When La2AuGaAl6 (P4mm) is calculated with r²SCAN, the small-sphere absorption in water over the 400–700 nm range is 12 μm²/μm³ and the small-sphere absorption in water over the 700–1350 nm range is 4.1 μm²/μm³.
We ran r²SCAN on Sc4Pd2Zn (R-3m) and found that its small-sphere absorption in water over the 400–700 nm range is 25 μm²/μm³ and its small-sphere absorption in water over the 700–1350 nm range is 7.3 μm²/μm³.
We ran r2SCAN+rVV10 on C18H22Cl4N10O3Re2 (C2/m) and found that its m_e* (DOS) is 13 m_e, its effective density of states for electrons at room temperature is 1.2e+21 cm⁻³, its gap to the next-higher conduction band is 0.00 eV, its hole eff. mass is 37 m_e, its hole DOS effective mass is 14 m_e and its valence-band effective DOS at room temperature is 1.3e+21 cm⁻³.
When CsCdTiCl6 (C2) is calculated with r2SCAN+U+rVV10, the ⟨V_Bader⟩(Cs) is 38.9 Å^3, the ⟨V_Bader⟩(Cd) is 15.8 Å^3, the ⟨V_Bader⟩(Ti) is 9.6 Å^3 and the ⟨V_Bader⟩(Cl) is 32.1 Å^3.
We ran r²SCAN on Fe3Pt12Cu (P4/mmm) and found that its Fe 3d PDOS at E_F (states/eV/Fe atom) is 0.46, its Pt 5d PDOS at E_F (states/eV/Pt atom) is 0.70 and its Cu 3d PDOS at E_F (states/eV/Cu atom) is 0.29.
We ran r²SCAN on YPdCu (Cmcm) and found that its average Y Bader charge is 1.68 e, its average Pd Bader charge is -1.34 e and its average Cu Bader charge is -0.34 e.
When La(NO3)3 (P21/c) is calculated with r2SCAN+rVV10, the effective mass of holes in the b direction is 7.3 m_e and the m*_h (∥ [101]) is 19 m_e.
We ran r2SCAN+rVV10 on Fr2TlInBr6 (Fm-3m) and found that its average electron effective mass is 0.32 m_e.
When PdPt2Cu (Imma) is calculated with r²SCAN, the distance between the nearest palladium and platinum atoms is 2.71 angstrom and the distance between the nearest platinum and copper atoms is 2.71 angstrom.
When Bi6ZnP2O14F2 (C2/c) is calculated with r²SCAN, the ⟨V_Bader⟩(Bi) is 19.7 Å^3, the ⟨V_Bader⟩(Zn) is 9.8 Å^3, the ⟨V_Bader⟩(P) is 2.9 Å^3, the ⟨V_Bader⟩(O) is 14.6 Å^3 and the ⟨V_Bader⟩(F) is 16.3 Å^3.
When AgAlSiSe4 (I-4) is calculated with r2SCAN+rVV10, the K/G is 2.33, the longitudinal elastic wave velocity (v_l) is 3.69 km s⁻¹, the shear wave velocity is 1.93 km s⁻¹, the mean sound velocity v_m is 2.16 km s⁻¹, the characteristic Debye temperature Θ is 220 K and the minimum lattice contribution to the thermal conductivity is 0.49 W m⁻¹ K⁻¹.
When Sc4Sn3 (I-43d) is calculated with r²SCAN, the optical dielectric constant (real part, 633 nm) is 0.20 and the imaginary part of the dielectric constant at a wavelength of 633 nm is 20.